First-principles data

Crystal	Symmetry	System	Method	Result	measured
ordered Zr0.5Hf0.5O2	Cmmm, No. 65	-	GGA-PBE	Voigt–Reuss–Hill shear modulus 99.40 GPa; E_Hill 257.1 GPa; VRH Poisson's ratio 0.293; polycrystalline longitudinal elastic wave velocity vl 6.847 km s⁻¹; transverse wave speed cT in a polycrystalline solid 3.704 km s⁻¹	-
GeS2O6	P21/c, No. 14	-	GGA-PBE	Voigt–Reuss–Hill shear modulus 29.50 GPa; E_Hill 71.98 GPa; VRH Poisson's ratio 0.220; polycrystalline longitudinal elastic wave velocity vl 5.122 km s⁻¹; transverse wave speed cT in a polycrystalline solid 3.069 km s⁻¹	-
rhombohedral graphite (C)	R-3m, No. 166	initialized in form 2 of R-3m	rev-vdW-DF2	Voigt–Reuss–Hill shear modulus 115.8 GPa; E_Hill 279.4 GPa; total-energy difference E − E_P63/mmc -2.08 meV atom⁻¹; VRH Poisson's ratio 0.207	C (diamond, Fd-3m): shear modulus 535 GPa (Voigt-Reuss-Hill average), Young's modulus 1000 GPa (298 K), Poisson's ratio 0.07 (298 K)
GaRu3C	Pm-3m, No. 221	constrained to the ZrRu3C lattice	PET-OMat-S (machine-learned potential)	Voigt–Reuss–Hill shear modulus 110.3 GPa; E_Hill 277.9 GPa; elastic tensor component C11 395.0 GPa; elastic tensor component C12 91.11 GPa; elastic tensor component C44 88.87 GPa; VRH Poisson's ratio 0.259	-